| compound | case | theory | remark | result |
|---|---|---|---|---|
| amorphous HfO2 with 6.7×10¹⁴ OH/cm² | reaction O-H* + HfCp2Cl2 → O-Hf(C5H5)2Cl* + HCl (HfCp2Cl2 = dichlorobis(cyclopentadienyl)hafnium), A = 1.19 nm², P = 10 Pa | transition-state theory on HSE06-D3(BJ)//r2SCAN+rVV10 | r2SCAN+rVV10 missed its lab check on sticking probabilities; one patch of a glass that a learned potential made | Arrhenius activation energy of the reaction from the adsorbed state at 250 °C 0.81 eV; decadic logarithm of the rate coefficient in s⁻¹ for reaction out of the adsorbed state at 250 °C 5.6; log10 of the rate constant of the reverse reaction in s⁻¹ at 250 °C 11.3; log10 of the reactive uptake coefficient at 250 °C 0.0 |
| bare TiN(100) | reaction [C4H9S]* + Ru(EtCp)(dmpd) → dmpd* + [C4H9S]Ru(EtCp) (Ru(EtCp)(dmpd) = (2,4-dimethylpentadienyl)(ethylcyclopentadienyl)ruthenium) at a full inhibitor layer of butanethiol (bound by BuSH → C4H9S* + ½ H2; 5.6 per nm²), less one molecule per cell,, 1.78 nm² cell, gas at 10 Pa | transition-state theory on rev-vdW-DF2//r2SCAN+rVV10 | not checked against measurements; from a constrained structure, not a true saddle; its electronic state is in doubt; the reference layer relaxed to a lower form; with estimated vibrations | Arrhenius activation energy of the reaction from the adsorbed state at 250 °C 6.03 eV; decadic logarithm of the rate coefficient in s⁻¹ for reaction out of the adsorbed state at 250 °C -44.5 |
| bare Cu(111) | reaction HfCp(NMe2)3 → C11H22HfN3* + H* (by C-H scission; HfCp(NMe2)3 = (cyclopentadienyl)tris(dimethylamido)hafnium), 0.88 nm² cell, gas at 10 Pa | transition-state theory on r2SCAN+rVV10 | this method missed its lab check on sticking probabilities; crowded by its periodic images | Arrhenius activation energy of the reaction from the adsorbed state at 250 °C 0.59 eV; log₁₀ of the Arrhenius prefactor for the surface reaction starting from the adsorbed state, in s⁻¹, at 250 °C 15.0; decadic logarithm of the rate coefficient in s⁻¹ for reaction out of the adsorbed state at 250 °C 9.3 |
| bare Ru(0001) | reaction Ru(tmm)(CO)3 → Ru(tmm)(CO)2* + CO* (Ru(tmm)(CO)3 = tricarbonyl(trimethylenemethane)ruthenium) at a full inhibitor layer of butanethiol (bound by BuSH → C4H9S* + ½ H2; 5.7 per nm²), 1.57 nm² cell, gas at 10 Pa | transition-state theory on r2SCAN+rVV10 | not checked against measurements; from a constrained structure, not a true saddle; the inhibitors move aside, over an unknown barrier; the top may be a constrained point on the way into the layer; with estimated vibrations | Arrhenius activation energy of the reaction from the adsorbed state at 250 °C 4.13 eV; log₁₀ of the Arrhenius prefactor for the surface reaction starting from the adsorbed state, in s⁻¹, at 250 °C 12.5; decadic logarithm of the rate coefficient in s⁻¹ for reaction out of the adsorbed state at 250 °C -27.3; log10 of the reactive uptake coefficient at 250 °C -42.1 |
| amorphous SiO2 with 4.1×10¹⁴ OH/cm² | reaction Ru(tmm)(CO)3 → Ru(tmm)(CO)2* + CO (Ru(tmm)(CO)3 = tricarbonyl(trimethylenemethane)ruthenium) at a full inhibitor layer of methanesulfonic acid (bound by MeSO3H + OH* → CH3SO3* + H2O; 3.4 per nm²), less one molecule per cell,, A = 1.45 nm², P = 10 Pa | transition-state theory on r2SCAN+rVV10 | not checked against measurements; one patch of a glass that a learned potential made; the slab has a lower form; with estimated vibrations | Arrhenius activation energy of the reaction from the adsorbed state at 250 °C 1.98 eV; log₁₀ of the Arrhenius prefactor for the surface reaction starting from the adsorbed state, in s⁻¹, at 250 °C 11.9; decadic logarithm of the rate coefficient in s⁻¹ for reaction out of the adsorbed state at 250 °C -7.1; log10 of the reactive uptake coefficient at 250 °C -17.7 |
| amorphous Si3N4 with 4.3 NH2 and 4.3 NH per nm² | reaction [C2H3O2]* + Mo(MeCp)(CO)2(NO) → [C2H3O2]Mo(MeCp)(CO)(NO)* + CO (Mo(MeCp)(CO)2(NO) = dicarbonyl(methylcyclopentadienyl)(nitrosyl)molybdenum) at a full inhibitor layer of acetic acid (bound by AcOH + NH2* → C2H3O2* + NH3; 4.3 per nm²), less one molecule per cell,, 1.16 nm² cell, gas at 10 Pa | transition-state theory on ωB97M-V//r2SCAN+rVV10 | not checked against measurements; its edge-sharing tetrahedra may be unusually reactive; one patch of a glass that a learned potential made; the slab has a lower form; with estimated vibrations | Arrhenius activation energy of the reaction from the adsorbed state at 250 °C 1.58 eV; decadic logarithm of the rate coefficient in s⁻¹ for reaction out of the adsorbed state at 250 °C -2.3; log10 of the rate constant of the reverse reaction in s⁻¹ at 250 °C 5.9; activation energy from the local Arrhenius slope for gaseous product desorption at 250 °C 0.20 eV; lg(k_des/s⁻¹) for gaseous product desorption, T = 250 °C 11.9; log10 of the reactive uptake coefficient at 250 °C -11.9 |
| pristine Mo(110) | reaction Mo(NtBu)2(NMe2)2 → Mo(NtBu)2(NMe2)* + NMe2* (Mo(NtBu)2(NMe2)2 = bis(tert-butylimido)bis(dimethylamido)molybdenum) at a full inhibitor layer of pyridine (bound by pyridine → C5H4N* + ½ H2; 4.6 per nm²), A = 1.54 nm², P = 10 Pa | transition-state theory on optB88-vdW//r2SCAN+rVV10 | not checked against measurements; from a constrained structure, not a true saddle; with estimated vibrations | Arrhenius activation energy of the reaction from the adsorbed state at 250 °C 4.35 eV; decadic logarithm of the rate coefficient in s⁻¹ for reaction out of the adsorbed state at 250 °C -33.4; log10 of the reactive uptake coefficient at 250 °C -44.7 |
| Mo native oxide, modeled as a-MoO3 with 4.1 OH/nm² | reaction OH* + Hacac → acac* + H2O (Hacac = acetylacetone (enol)), A = 1.46 nm², P = 10 Pa | transition-state theory on HSE06-D3(BJ)//r2SCAN+rVV10 | r2SCAN+rVV10 missed its lab check on sticking probabilities; a structure isn't fully relaxed; one patch of a glass that a learned potential made | Arrhenius activation energy of the reaction from the adsorbed state at 250 °C 0.07 eV; decadic logarithm of the rate coefficient in s⁻¹ for reaction out of the adsorbed state at 250 °C 12.2 |
| amorphous Al2O3 with 7.2×10¹⁴ OH/cm² | reaction [C8H17S]* + MoCl5 → Cl* + [C8H17S]MoCl4 at a full inhibitor layer of 1-octanethiol (bound by OctSH + OH* → C8H17S* + H2O; 4.5 per nm²), A = 1.11 nm², P = 10 Pa | transition-state theory on HSE06-D3(BJ)//r2SCAN+rVV10 | not checked against measurements; from a constrained structure, not a true saddle; its electronic state is in doubt; one patch of a glass that a learned potential made; the slab has a lower form; the top may be a constrained point on the way into the layer; with estimated vibrations | Arrhenius activation energy of the reaction from the adsorbed state at 400 °C 0.56 eV; decadic logarithm of the rate coefficient in s⁻¹ for reaction out of the adsorbed state at 400 °C 8.0 |
| pristine W(110) | reaction [C4H3N]H* + HfCp(NMe2)3 → [C4H3N]Hf(C5H5)(NMe2)2* + HNMe2 (HfCp(NMe2)3 = (cyclopentadienyl)tris(dimethylamido)hafnium) at a full inhibitor layer of pyrrole (bound by pyrrole → C4H4N* + ½ H2; 4.7 per nm²), A = 1.48 nm², P = 10 Pa | transition-state theory on rev-vdW-DF2//r2SCAN+rVV10 | not checked against measurements; an unconfirmed saddle; with estimated vibrations | Arrhenius activation energy of the reaction from the adsorbed state at 250 °C 1.37 eV; decadic logarithm of the rate coefficient in s⁻¹ for reaction out of the adsorbed state at 250 °C -5.0; log10 of the rate constant of the reverse reaction in s⁻¹ at 250 °C 10.7; log10 of the reactive uptake coefficient at 250 °C -16.2 |
| amorphous WO3 with 4.1 × 10¹⁴ OH/cm² (model of W native oxide) | reaction O-H* + MoO2Br2 → O-MoO2Br* + HBr, A = 1.46 nm², P = 10 Pa | transition-state theory on ωB97M-V//r2SCAN+rVV10 | r2SCAN+rVV10 missed its lab check on sticking probabilities; one patch of a glass that a learned potential made | Arrhenius activation energy of the reaction from the adsorbed state at 250 °C 0.68 eV; decadic logarithm of the rate coefficient in s⁻¹ for reaction out of the adsorbed state at 250 °C 5.6; log10 of the rate constant of the reverse reaction in s⁻¹ at 250 °C 8.8; log10 of the reactive uptake coefficient at 250 °C -5.4 |
| hydroxylated wz-ZnO(0001) slab with a bridging OH surface density of 5.6 nm⁻² | reaction SiMe3(NMe2) → SiMe3* + NMe2* (SiMe3(NMe2) = (dimethylamino)trimethylsilane), A = 1.08 nm², P = 10 Pa | transition-state theory on optB88-vdW//r2SCAN+rVV10 | r2SCAN+rVV10 missed its lab check on sticking probabilities; includes a rearrangement of the surface; the polar slab has an unscreened field; the saddle may be that of another motion | Arrhenius activation energy of the reaction from the adsorbed state at 250 °C 0.51 eV; decadic logarithm of the rate coefficient in s⁻¹ for reaction out of the adsorbed state at 250 °C 6.8; log₁₀ of the forward reaction rate per surface site (s⁻¹) at 250 °C, back reaction ignored -0.4 |
| Si(100)-(2×1):H with one H per dimer atom | reaction [C4H9O3P]H* + HfCl4 → [C4H9O3P]HfCl3* + HCl at a full inhibitor layer of butylphosphonic acid (bound by BuPO3H2 + H* → PC4H10O3* + H2; 5.1 per nm²), A = 1.18 nm², P = 10 Pa | transition-state theory on HSE06-D3(BJ)//r2SCAN+rVV10 | not checked against measurements; from a constrained structure, not a true saddle; the products lie above the transition state; with estimated vibrations | Arrhenius activation energy of the reaction from the adsorbed state at 250 °C 2.02 eV; decadic logarithm of the rate coefficient in s⁻¹ for reaction out of the adsorbed state at 250 °C -7.2; log10 of the reactive uptake coefficient at 250 °C -20.5 |
| pristine Co(0001) | reaction [C2H3O2]* + Ru(tmm)(CO)3 → [C2H3O2]Ru(tmm)(CO)2* + CO (Ru(tmm)(CO)3 = tricarbonyl(trimethylenemethane)ruthenium) at a full inhibitor layer of acetic acid (bound by AcOH → C2H3O2* + ½ H2; 6.8 per nm²), A = 1.47 nm², P = 10 Pa | transition-state theory on optB88-vdW//r2SCAN+rVV10 | not checked against measurements; from a constrained structure, not a true saddle; with estimated vibrations | Arrhenius activation energy of the reaction from the adsorbed state at 250 °C 1.88 eV; decadic logarithm of the rate coefficient in s⁻¹ for reaction out of the adsorbed state at 250 °C -5.7; log10 of the rate constant of the reverse reaction in s⁻¹ at 250 °C 4.9; log10 of the reactive uptake coefficient at 250 °C -18.7 |
| hydroxylated m-ZrO2(-111) with 4.5 × 10¹⁴ bridging OH/cm² | reaction O-H* + Ru(EtCp)2 → O-Ru(EtCp)* + EtCpH (Ru(EtCp)2 = bis(ethylcyclopentadienyl)ruthenium) at a full inhibitor layer of acetylacetone (enol) (bound by Hacac + OH* → C5H7O2* + H2O; 3.0 per nm²), A = 1.33 nm², P = 10 Pa | transition-state theory on rev-vdW-DF2//r2SCAN+rVV10 | not checked against measurements; from a constrained structure, not a true saddle; with estimated vibrations | Arrhenius activation energy of the reaction from the adsorbed state at 250 °C 5.49 eV; decadic logarithm of the rate coefficient in s⁻¹ for reaction out of the adsorbed state at 250 °C -40.4; log10 of the reactive uptake coefficient at 250 °C -53.9 |